Simulation summary

| compound | symmetry | case | functional | remark | result | experimental value |
|---|---|---|---|---|---|---|
| antimony monoiodide | C2/m, monoclinic | (20-3) facet | r2SCAN+rVV10 | - | surface energy σ 0.18 J/m2 | - |
| NiV2O6 | C2/m | - | r2SCAN+U+rVV10 | - | mass density 4.44 g/cm³; energy above the convex hull of competing phases 11 meV/atom | - |
| Y2Co14B | P42/mnm, tetragonal | - | r2SCAN | - | rigidity modulus 66 GPa; Young's modulus 172 GPa | - |
| HoAl3 | P63/mmc, hexagonal | (0001) facet | r2SCAN | - | surface energy σ 1.43 J/m2 | - |
| MgFeRh2 | Fm-3m, cubic | - | r2SCAN | - | largest site-resolved magnetic moment 3.42 μB; saturation magnetization 0.92 T; unsigned degree of spin polarisation at E_F 3 %; energy by which FM order is favored over the best competing order 193 meV per magnetic atom | - |
| Na4In2Te3 | R-3m, rhombohedral | - | r2SCAN+rVV10 | - | mass density 4.14 g/cm³; energy above the convex hull of competing phases 63 meV/atom; atomisation energy per atom 2.71 eV per atom | - |
| Sc4TiTaC5 | Cm, monoclinic | - | r2SCAN | the magnetic order is undecided | largest site-resolved magnetic moment 0.06 μB; saturation magnetization 0.08 T; unsigned degree of spin polarisation at E_F 40 % | - |
| SmZrO2N | Pmn21, orthorhombic | - | r2SCAN | - | r2SCAN high-frequency relative permittivity 5.79 | - |
| Pb2O3 | R3c | - | HSE06 | - | formation enthalpy -0.82 eV per atom | Pb2O3 (P21/c): formation enthalpy -491.7 kJ/mol (298 K) |
| TmCu3I3Cl3 | C2/m, monoclinic | - | r2SCAN | - | incompressibility 13 GPa | - |
| BaSr5Al20Si4 | P4/mmm | (001) surface | r2SCAN | - | work function 1.85 eV | - |
| Er9Zr2Co2Ni6Bi11 | C2, monoclinic | - | optB88-vdW | - | formation enthalpy -0.65 eV per atom | - |
| BiSc3(BO3)4 | C2/c, monoclinic | - | r2SCAN | - | calculated minimum direct energy gap 4.49 eV | - |
| Cr2VBO6 | P21/c, monoclinic | (201) facet | r2SCAN | - | surface energy σ 1.75 J/m2 | - |
| Rb3TlF4 | Pm-3m, cubic | - | r2SCAN | - | formation enthalpy -2.61 eV per atom | - |
| rhombohedral lead zirconate | R3c, rhombohedral | (11-26) facet | r2SCAN | - | surface energy σ 1.08 J/m2 | - |
| InGaO3 | Pnma, orthorhombic | - | r2SCAN | - | formation enthalpy -1.91 eV per atom | - |
| BiAu3O6 | R3m, rhombohedral | (0001) facet | r2SCAN | may be polar | surface energy σ 0.07 J/m2 | - |
| BaSrC3 | P21/m | - | r2SCAN | - | volume per atom 19.0 Å³/atom | - |
| In2(NH2)S2F | C2/m, monoclinic | - | HSE06+D3 | - | calculated energy band gap 1.91 eV | - |
| Mg3Cd2S5 | I-4m2, tetragonal | - | HSE06 | - | calculated minimum direct energy gap 3.14 eV; calculated band gap including spin-orbit coupling 3.12 eV | - |
| CrRhO3 | R3c | - | HSE06 | - | calculated energy band gap 3.11 eV | - |
| Ce2Gd4NiO12 | P-1, triclinic | (10-2) facet, on: anion | r2SCAN | - | H adsorption energy at an anion site -2.15 eV | - |
| Fe3Pd | P4/mmm, tetragonal | - | r2SCAN | - | formation enthalpy -0.06 eV per atom | - |